{"formula": "CsRbBi2F8", "sg": "P2/m", "xc": "SevenNet-0+D3(BJ) (machine-learned potential)", "E_f [eV per atom]": -2.6}
{"formula": "Mg3Zn4O7", "sg": "R3m", "case": "+1% biaxial strain in the (11-20) plane", "xc": "PBE", "out-of-plane strain normal to (11-20) [%]": -0.805}
{"formula": "Heusler VFe2Al", "xc": "PBE", "lowest Γ-point phonon frequency excluding acoustic modes (imaginary reported as negative) [cm⁻¹]": 231.5}
{"formula": "HfNiSi", "sg": "F-43m", "xc": "SCAN", "calculated E_g (direct) [eV]": 1.340}
{"formula": "SrZrN2", "sg": "P4/nmm", "case": "at 20 GPa", "xc": "PET-MAD-S 1.6 (machine-learned potential)", "volume per atom [Å³/atom]": 15}
{"formula": "monoclinic In2GeSiO7", "sg": "Cm", "case": "-1.5% biaxial strain in the (100) plane", "xc": "MACE-MPA-0 (machine-learned potential)", "remark": "without LO-TO splitting", "highest-frequency Γ mode without LO–TO splitting [cm⁻¹]": 1012}
{"formula": "TaW2", "sg": "Fmmm", "xc": "BLYP", "mean density of states in a window of roughly ±0.2 eV centred on E_F [states/eV per atom]": 0.444, "average electron speed at the Fermi level [10⁵ m/s]": 8.112}
{"formula": "monoclinic Cu3TaAs2I2", "sg": "Cc", "xc": "PBEsol", "mass per unit volume [g/cm^3]": 6.762, "average nearest-neighbor distance [Å]": 2.433, "cell parameter a [Å]": 13.96, "unit-cell parameter b [Å]": 8.213, "unit-cell parameter c [Å]": 8.103, "interaxial angle β in the conventional cell [deg]": 124.9}
{"formula": "trigonal Ru2Ni", "sg": "P-3m1", "xc": "PBEsol", "mean density of states in a window of roughly ±0.2 eV centred on E_F [states/eV per atom]": 1.390, "average electron speed at the Fermi level [10⁵ m/s]": 3.688}
{"formula": "Pb4Bi2O9", "sg": "P-3m1", "case": "on the lattice of Pb4Nb2O9", "xc": "PBE", "average nearest-neighbor distance [Å]": 2.253, "⟨d⟩ from the Bi site to its 3 NNs [Å]": 2.069}
{"formula": "tetragonal SrLaAlO4", "sg": "I4mm", "xc": "MACE-MPA-0 (machine-learned potential)", "remark": "without LO-TO splitting", "highest-frequency Γ mode without LO–TO splitting [cm⁻¹]": 617}
{"formula": "cubic perovskite AgMgF3", "xc": "PBEsol", "E_f [eV per atom]": -2.4}